{"formula": "Au2In", "sg": "Cmcm", "xc": "vdW-DF3-opt1", "DOS within ~0.2 eV of EF [states/eV per atom]": 0.341}
{"formula": "BaSrAg2Ga2", "sg": "P-3m1", "xc": "r2SCAN+SOC", "DOS within ~0.2 eV of EF [states/eV per atom]": 0.856}
{"formula": "GeSiC", "sg": "P3m1", "case": "at 3 GPa", "xc": "r2SCAN meta-GGA", "DOS within ~0.2 eV of EF [states/eV per atom]": 0.174, "directionally averaged bare plasma frequency [eV]": 4.268, "ab-plane unscreened plasma frequency [eV]": 4.529, "intraband plasma frequency ωp (E ∥ c) [eV]": 3.690, "directionally averaged resistivity–mean free path product [10⁻¹⁶ Ω m²]": 21.02, "basal-plane ρλ [10⁻¹⁶ Ω m²]": 19.45}
{"formula": "Zn4Co3Rh", "sg": "P4/mmm", "xc": "PBEsol+SOC", "DOS within ~0.2 eV of EF [states/eV per atom]": 1.301, "maximum local spin moment [μB]": 0.984, "largest absolute orbital contribution to an atom's magnetic moment [μB]": 0.106}